Calculated properties

Crystal  Symmetry  Method  Remark  TiO$_2$–SnO$_2$ mixing energy (P6222 endmembers as reference) [meV atom⁻¹]
orthorhombic Ti$_2$SnO$_6$  C222  DFT (PBEsol)  doubtful: the cell and its end members may not have kept one structure  -13.70